DFT results

At the HSE06 level, PbC2O4·2H2O in Pnma shows a calculated band gap Eg of 4.3 eV.
At the r2SCAN+U level, Tl2NiGeO6 in C2/m shows a shortest Ge–O bond length of 1.89 Å, a shortest Ni–O bond length of 2.04 Å and a shortest Tl–O bond length of 2.11 Å.
According to r2SCAN, La5Cu2Au3Al15 in I4mm has a 5d-projected local density of states at the Fermi level per eV per lanthanum atom of 0.43, a 4f-projected local density of states at the Fermi level per eV per lanthanum atom of 0.058, a 3d-projected local density of states at the Fermi level per eV per copper atom of 0.054, a 5d-projected local density of states at the Fermi level per eV per gold atom of 0.048 and a 3p-projected local density of states at the Fermi level per eV per aluminum atom of 0.18.
According to r2SCAN, BaLaMg2Rh in P4/mmm has a per-atom electron population of the occupied Ba(5p) states of 5.9, a normalized first moment of the occupied Ba 5p projected density of states about EF of -14.49 eV, a per-atom electron population of the occupied La(5d) states of 2.8, a normalized first moment of the occupied La 5d projected density of states about EF of -1.82 eV, a per-atom electron population of the occupied La(4f) states of 0.3 and a normalized first moment of the occupied La 4f projected density of states about EF of -1.67 eV.
At the r2SCAN+rVV10 level, BaInBi4 in F-43m shows a N(EF) including spin-orbit coupling of 0.41 per eV per atom.
At the r2SCAN level, La2Pd5Pt in Pbam shows a N(EF) including spin-orbit coupling of 0.25 per eV per atom.
At the r2SCAN level, K2ScAlO4 in I-4 shows an in-plane electron effective mass m*ab of 0.50 m₀ and an effective electron mass in the c direction of 0.47 m₀.
According to r2SCAN, AlTi3N2 MAX phase has a mean net atomic charge of Al from Bader analysis of -0.83 e, a mean net atomic charge of Ti from Bader analysis of 1.51 e and a mean net atomic charge of N from Bader analysis of -1.84 e.
According to r2SCAN, LaPtZn2Al in Imm2 has an ε2^inter(0.5 eV) of 72, an ε2^inter(0.75 eV) of 64, an ε2^inter(1 eV) of 45, an ε2^inter(1.25 eV) of 28, an ε2^inter(1.5 eV) of 20 and an ε2^inter(2 eV) of 11.
At the r2SCAN level, Ag2OF2 in C2/m shows an elastic stiffness C44 of 2.8 GPa, an elastic stiffness C55 of 11.7 GPa, an elastic stiffness C66 of 1.6 GPa, an elastic stiffness C15 of -7.1 GPa, an elastic stiffness C25 of -15.3 GPa and an elastic stiffness C35 of -14.4 GPa.
According to r2SCAN, SrNiN in Pnma has a magnetization of 0.074 T and a spin polarisation P(EF) of 15 %.
According to r2SCAN+rVV10 shifted to the HSE06 gap, PbY2I2 in R-3m has a refractive index at 589 nm (E ⊥ c) of 1.64 and a n (E ∥ c, λ = 589 nm) of 3.50.
According to r2SCAN, YFe2B2 in I4/mmm has a per-atom electron population of the occupied Y(4d) states of 2.1, a normalized first moment of the occupied Y 4d projected density of states about EF of -3.28 eV, a per-atom electron population of the occupied Fe(3d) states of 6.7, a normalized first moment of the occupied Fe 3d projected density of states about EF of -2.72 eV, a per-atom electron population of the occupied B(2p) states of 2.6 and a normalized first moment of the occupied B 2p projected density of states about EF of -3.19 eV.
At the r2SCAN+U+rVV10 level, CsHg2MnBr8 in P-1 shows a magnetization of 0.12 T.
According to r2SCAN+rVV10, RbCuHgSe2 in P2/c has a mean net atomic charge of Rb from Bader analysis of 0.82 e, a mean net atomic charge of Cu from Bader analysis of 0.31 e, a mean net atomic charge of Hg from Bader analysis of 0.35 e and a mean net atomic charge of Se from Bader analysis of -0.73 e.
According to r2SCAN+rVV10, Y2N in P-3m1 has a resistivity × MFP, worst axis of 34.5 ×10⁻¹⁶ Ω m².
According to HSE06, Ti2NiRuSb2 in I-42d has a calculated band gap Eg of 0.8 eV.
According to r2SCAN+U, NaCrVO5 in C2/c has an effective hole mass along the crystallographic c axis of 0.096 m₀, a hole effective mass perpendicular to the bc plane of 11 m₀ and a b-axis hole effective mass of 16 m₀.
At the r2SCAN level, TiNb7 in I4/mmm shows a per-atom electron population of the occupied Ti(3d) states of 2.7, a normalized first moment of the occupied Ti 3d projected density of states about EF of -1.20 eV, a per-atom electron population of the occupied Nb(4d) states of 4.3 and a normalized first moment of the occupied Nb 4d projected density of states about EF of -1.64 eV.
According to r2SCAN, HfCo5 in P6/mmm has a R at λ = 450 nm of 60 %, a R at λ = 550 nm of 59 %, a R at λ = 633 nm of 59 % and a R at λ = 650 nm of 59 %.
At the r2SCAN shifted to the HSE06 gap level, Ac2MgH8 in Imm2 shows an energy at which direct absorption first reaches 1 per micrometre of 3.63 eV, a calculated absorption edge offset above Eg of 0.74 eV, an energy at which direct absorption first reaches 10 per micrometre of 3.74 eV, an α at 589 nm (direct transitions only) of 0.00 per μm and an ideal solar cell efficiency for a 0.5 μm thick absorber with direct absorption only of 0.6 %.
At the r2SCAN shifted to the HSE06 gap level, Cu2SiSe3 in Cc shows a refractive index n at 44° from [100] (λ = 589 nm) of 3.26, a refractive index for 589 nm light polarised parallel to the b-axis of 3.55 and a principal refractive index at 589 nm (axis inclined 26° to c) of 3.64.
According to r2SCAN+rVV10, Bi3InTe4 in I4/mmm has a C_abs/V of a small sphere in water (400–700 nm) of 12 μm²/μm³ and a C_abs/V of a small sphere in water (700–1350 nm) of 2.1 μm²/μm³.
According to r2SCAN+rVV10, SrLaRh in P3m1 has an ε2^inter(0.5 eV) of 60, an ε2^inter(0.75 eV) of 34, an ε2^inter(1 eV) of 26, an ε2^inter(1.25 eV) of 19, an ε2^inter(1.5 eV) of 16 and an ε2^inter(2 eV) of 14.